Computed values

Formula & Space group & Case & Method & Calculated band gap [eV] & experiment \\
\hline
YCd4PO4 & P4/mmm & +2.4% biaxial strain in the (001) plane & rev-vdW-DF2 & 0.0 & - \\
WO$_3$ & P-42$_1$m & - & HSE06@PBE & 2.8 & WO3 (P21/c): band gap = 2.6 eV (bulk) \\